DFT results

Compound & Symmetry & System & Functional & Remark & Result & experiment \\
\hline
Bi3SbSeSTe4 & - & sheet & HSEsol & doubtful & E_vac − E_CBM 4.39 eV & - \\
antifluorite Mg2Sn & Fm-3m & - & SevenNet-0 (machine-learned potential) & - & formation energy -0.19 eV/atom & formation enthalpy = -74 kJ/mol (fluorite structure, relative to gray tin) \\
B2 PtAl & Pm-3m & (110) surface, 19.7 Å film & SevenNet-l3i5 (machine-learned potential) & - & specific surface energy 0.84 J/m^2 & - \\
Ge5Si3 & P3m1 & neutral Si vacancy (site 3 of 3), 32-atom cell, Si-rich & MACE-MPA-0 (machine-learned potential) & - & E_form 2.01 eV & - \\
CdZnSiO4 & Imma & - & DFT (PBEsol) & - & atomic volume 10.7 A^3/atom & - \\
WMo3 & P4/mmm & (110) surface, 9.0 Å film & DFT (PBE) & - & work function Φ 4.63 eV & - \\
TaRe2 & I4/mmm & - & DFT (PBEsol) & - & atomic volume 15.5 A^3/atom & - \\
ordered In0.5Ga1.5O3 & Pc & - & SevenNet-0 (machine-learned potential) & - & formation energy -1.73 eV/atom & - \\
TiNbSi2 & Immm & (010) surface, 8.9 Å slab & DFT (PBEsol) & - & work function Φ 3.88 eV & - \\
Ga4Ta3NbO16 & I-42m & - & MACE-MPA-0 (machine-learned potential) & - & formation energy -2.53 eV/atom & - \\
HfZr4CN4 & Cm & neutral N vacancy (site 4 of 4), 30-atom cell, μi = μi(pure element) & MACE-MPA-0 (machine-learned potential) & - & E_form 3.39 eV & - \\
Ca2Pd3Ge & R-3m & Zr substituting for Ca, 25% Zr & r2SCAN meta-GGA & - & lattice parameter a 5.531 Å; c lattice constant 12.40 Å; doped-site bond distance d_avg, averaged over the 16 nearest neighbours 3.162 Å; relative variation of the volume per atom -2.648 % & - \\
HfZr5N6 & P-6m2 & - & DFT (PBE) & - & D(E) averaged from about 0.4 eV below to about 0.4 eV above EF 0.274 states/eV per atom & - \\
θ-TaN & P-6m2 & (11-20) surface, 4.4 Å film & r2SCAN meta-GGA & - & specific surface energy 3.55 J/m^2 & - \\
PbHfS3 & Pnma & - & DFT-LDA & - & formation energy -1.27 eV/atom & - \\
HfNbC2 & P-6m2 & (11-20) surface, 9.6 Å slab & DFT (PBE) & - & theoretical energy gap 0.00 eV & - \\
CrSi & P213 & (001) surface, 6.8 Å film & DFT (PBEsol) & doubtful & work function Φ 4.45 eV & CrSi (P213): work function = 3.47 eV (298 K) \\
TaGeSi & Fdd2 & (010) surface, 10.9 Å film & DFT (PBE) & - & work function Φ 4.53 eV & - \\
Zn6S2Se3Te & Pm & Cl substituting for Se (site 3 of 3), 1 in 6 & r2SCAN meta-GGA & - & theoretical largest eigenvalue gap in the neighborhood of the Fermi level 1.090 eV; theoretical E_gap (HOMO-LUMO) 0.000 eV & - \\
monoclinic Y2O3 & C2/m & (100) surface, 18.2 Å slab & DFT (PBEsol) & - & theoretical energy gap 3.68 eV & bulk Y2O3 (Ia-3): band gap = 5.6 eV (approximate value) \\
ScTlSe2 & R-3m & (11-20) surface, 7.8 Å slab & LAK & doubtful: it includes the strain energy of another functional's geometry & specific surface energy 0.45 J/m^2 & - \\
B2NP & R3m & - & LAK & doubtful: it includes the strain energy of another functional's geometry & formation energy -0.29 eV/atom & - \\
ZnAl3C3 & R3m & - & r2SCAN meta-GGA & doubtful: it includes the strain energy of another functional's geometry & formation energy 0.05 eV/atom & - \\
ordered Zr0.5Ti0.5Si & Pmn2_1 & (100) surface, 7.5 Å slab & DFT-LDA & - & D(E) averaged from about 0.2 eV below to about 0.2 eV above EF 0.614 states/eV per atom & - \\
ZnH2O2 & - & nanosheet & DFT (PBE) & - & ionization potential 3.97 eV & - \\
IrPtGe2 & Pmn2_1 & (100) surface, 3.7 Å slab & DFT (PBEsol) & - & D(E) averaged from about 0.4 eV below to about 0.4 eV above EF 0.666 states/eV per atom & - \\
PdNiSi2 & Pmn2_1 & neutral Ni vacancy, 32-atom simulation cell & DFT (PBEsol) & - & D(E) averaged from about 0.4 eV below to about 0.4 eV above EF 0.287 states/eV per atom & - \\
alpha-Ga2O3 & - & (0001) surface, 6.7 Å slab & PBE+D3(BJ) & doubtful: it includes the strain energy of another functional's geometry & specific surface energy 1.32 J/m^2 & - \\
SnSeS & Imma & neutral S vacancy, 24-atom simulation cell & DFT-LDA & - & theoretical E_gap (HOMO-LUMO) 0.000 eV & - \\
wurtzite InP & P6_3mc & (10-10) surface, 7.1 Å slab & DFT (PBE) & - & ionization potential 5.11 eV & InP (F-43m): ionisation energy = 5.7 eV (sum of gap and electron affinity) \\
LaRhGe3 & Fmm2 & neutral Ge-on-Rh antisite, under +1.2% of biaxial strain in the (110) plane (on the ordered crystal's own axes), 25-atom cell & AM05 & - & D(E) averaged from about 0.4 eV below to about 0.4 eV above EF 0.349 states/eV per atom & - \\
Ca6O4SeS & P-3m1 & neutral O vacancy (site 2 of 2), 36-atom cell & HSE06 hybrid DFT & - & theoretical largest eigenvalue gap in the neighborhood of the Fermi level 1.455 eV; theoretical E_gap (HOMO-LUMO) 1.455 eV & - \\